Calculated properties

[r2SCAN] Sr2AuIn2 in Amm2: Sr 4d partial density of states at the Fermi level per eV per Sr atom = 0.37, Au 5d partial density of states at the Fermi level per eV per Au atom = 0.061, In 5s partial density of states at the Fermi level per eV per In atom = 0.030, In 5p partial density of states at the Fermi level per eV per In atom = 0.62
[r2SCAN] Y3HgCd3Ga2 in P-62m: Y 4d partial density of states at the Fermi level per eV per Y atom = 0.53, Hg 5d partial density of states at the Fermi level per eV per Hg atom = 0.009, Cd 4d partial density of states at the Fermi level per eV per Cd atom = 0.009, Ga 4s partial density of states at the Fermi level per eV per Ga atom = 0.006, Ga 4p partial density of states at the Fermi level per eV per Ga atom = 0.28
[r2SCAN+rVV10] Sc3SbTe2 in Immm: Sc 3d partial density of states at the Fermi level per eV per Sc atom = 1.09, Sb 5s partial density of states at the Fermi level per eV per Sb atom = 0.004, Sb 5p partial density of states at the Fermi level per eV per Sb atom = 0.069, Te 5s partial density of states at the Fermi level per eV per Te atom = 0.006, Te 5p partial density of states at the Fermi level per eV per Te atom = 0.068
[r2SCAN] Sc4SiAsS2 in P2/m: Sc 3d partial density of states at the Fermi level per eV per Sc atom = 0.38, Si 3p partial density of states at the Fermi level per eV per Si atom = 0.10, As 4s partial density of states at the Fermi level per eV per As atom = 0.002, As 4p partial density of states at the Fermi level per eV per As atom = 0.061, S 3p partial density of states at the Fermi level per eV per S atom = 0.044
[r2SCAN] CaCo3B2 in P6/mmm: Ca 3d partial density of states at the Fermi level per eV per Ca atom = 0.13, Co 3d partial density of states at the Fermi level per eV per Co atom = 0.36, B 2p partial density of states at the Fermi level per eV per B atom = 0.12
[r2SCAN] Ta4CN in C2/m: Ta 5d partial density of states at the Fermi level per eV per Ta atom = 0.52, C 2p partial density of states at the Fermi level per eV per C atom = 0.060, N 2p partial density of states at the Fermi level per eV per N atom = 0.069
[r2SCAN] NbCo2P in Pnma: Nb 4d partial density of states at the Fermi level per eV per Nb atom = 0.56, Co 3d partial density of states at the Fermi level per eV per Co atom = 0.68, P 3p partial density of states at the Fermi level per eV per P atom = 0.12
[r2SCAN] Zr5Sn in Cmmm: Zr 4d partial density of states at the Fermi level per eV per Zr atom = 0.86, Sn 5s partial density of states at the Fermi level per eV per Sn atom = 0.022, Sn 5p partial density of states at the Fermi level per eV per Sn atom = 0.26